DFT results

Task: estimate the rev-vdW-DF2 result for the band of the bend of OH bonded to Si (the lower in wavenumber of 2 such; 2 modes per cell) at the reacting site after the step O-HfCl3* + N2H4 → O-HfCl2(NHNH2)* + HCl (earlier: HfCl4 binds at O-H and loses Cl as HCl) on α-cristobalite SiO2(101) slab bearing 4.9 single silanols (≡Si-OH) per square nanometer of surface (slab model with a cell area of 1.6 nm²) (remark: such values missed their lab check in r2SCAN+rVV10; the product may have lower forms; less sure, as it couples to atoms that were held).
Answer: harmonic band position averaged over modes with intensities as weights 819 1/cm

Q: What does HSE06 at r2SCAN's lattice give for Sn_Hf-O_i in monoclinic hafnia (charge +1, C1 symmetry, local vibrational mode: the only one, mainly a stretch of O-O) (remark: its lab check passed, but had no case like this)?
A: The mode frequency (harmonic) is 1065 1/cm.

Task: estimate the PBEsol at r2SCAN's lattice result for Hf_Si-Mg_Si in β-silicon nitride (charge -2, C1 but nearly Cs symmetry, local vibrational mode: the highest of 4, mostly of atoms other than the defect's Mg).
Answer: mode frequency (harmonic) 1204 1/cm

Q: What does r2SCAN+rVV10 give for a loss peak (mostly the O-H stretch of OH bonded to two Al; the lower in wavenumber of 2 such) in the infrared difference spectrum (after less before, reacting groups only, field normal to the surface, 20 cm-1 line width) of the step O-H* + MoF6 → O-MoF5* + HF on hydroxylated α-Al2O3(0001) slab bearing 15.3 bridging OH per square nanometer of surface (slab model with a cell area of 1.4 nm²) (remark: such values missed their lab check in r2SCAN+rVV10; the product may have lower forms)?
A: The harmonic normal-mode frequency is 3811 1/cm.

Q: What does r2SCAN+rVV10 give for the band of the O-H stretch of weakly hydrogen-bonded OH bonded to Ga (one mode per cell) on amorphous InGaZnO4 surface model (OH coverage = 6.9 nm⁻²) (slab model with a cell area of 1.2 nm²) (remark: such values missed their lab check in r2SCAN+rVV10; one small patch, and a learned potential made the glass)?
A: The harmonic normal-mode frequency is 3682 1/cm and the harmonic frequency of the deuterated isotopologue (D replacing H) is 2681 1/cm.

Q: What does HSE06 at r2SCAN's lattice give for O_C-H_i in 4H-silicon carbide (4H polytype, charge +1, C1 symmetry, local vibrational mode: the 2nd highest of 4, a bend or wag of H across its bonds to Si and Si) (remark: the structure may be metastable in r2SCAN)?
A: The mode frequency (harmonic) is 1044 1/cm.

Q: What does DFT (PBEsol) give for the band of the Si-H stretch of SiH bonded to two Cl and Si (one mode per cell) at the reacting site after the step SiH2Cl2(g) → SiHCl2* + H* (at two bonded surface atoms (bare Si and bare Si)) on otherwise hydrogen-terminated Si(110) surface (slab model with a cell area of 1.3 nm²) (remark: the product may have lower forms)?
A: The harmonic normal-mode frequency is 2165 1/cm.

Task: estimate the HSE06 at r2SCAN's lattice result for Mg_C-H_i in diamond (carbon) (charge +1, Cs but nearly C3v symmetry, local vibrational mode: the only one, mainly a stretch of C-H) (remark: rough, as the stretch pulls hard on its neighbours).
Answer: mode frequency (harmonic) 4128 1/cm

Task: estimate the ωB97X-D3(BJ) result for gaseous ScF3⁻ (doublet, anion of: scandium trifluoride).
Answer: harmonic normal-mode frequency no. 1 of 6 counted from the lowest 145 1/cm, harmonic normal-mode frequency no. 2 of 6 counted from the lowest 152 1/cm, harmonic normal-mode frequency no. 3 of 6 counted from the lowest 158 1/cm, harmonic normal-mode frequency no. 4 of 6 counted from the lowest 536 1/cm, harmonic normal-mode frequency no. 5 of 6 counted from the lowest 600 1/cm and harmonic normal-mode frequency no. 6 of 6 counted from the lowest 601 1/cm

Q: What does DFT (PBEsol) give for the band of the Ge-O stretch of O bonded to Ge and Hf (mixed with the Hf-O stretch of O bonded to Ge and Hf; the higher in wavenumber of 2 such; one mode per cell) at the reacting site after the step O-H* + Hf(NMe2)4 → O-Hf(NMe2)3* + HNMe2 on Ge(100)-(2×1) with coadsorbed OH and H (one pair per dimer, all OH along one edge of the dimer row) (slab model with a cell area of 1.3 nm²) (remark: the product may have lower forms)?
A: The harmonic normal-mode frequency is 845 1/cm.

Task: estimate the r2SCAN+rVV10 result for the band of the rock of CH3 bonded to N (mixed with the Hf-N stretch of N bonded to two C and Hf; the 3rd highest in wavenumber of 3 such; one mode per cell) at the reacting site after the step N-H* + Hf(NMe2)4 → N-Hf(NMe2)3* + HNMe2 on AlN(10-10) with all Al on-top sites singly occupied by NH2 and all N on-top sites by H (slab model with a cell area of 0.9 nm²) (remark: noisy force constants; the product may have lower forms).
Answer: harmonic normal-mode frequency 531 1/cm and harmonic frequency of the deuterated isotopologue (D replacing H) 467 1/cm

Q: What does rev-vdW-DF2 give for the band of the bend of OH bonded to three In (the lower in wavenumber of 2 such; 3 modes per cell) at the reacting site before the step O-H* + HfCl4 → O-HfCl3* + HCl on hydroxylated bixbyite In2O3(111), with 3.4 bridging OH per nm² (1.8 nm² cell) (remark: such values missed their lab check in r2SCAN+rVV10)?
A: The harmonic band position averaged over modes with intensities as weights is 564 1/cm.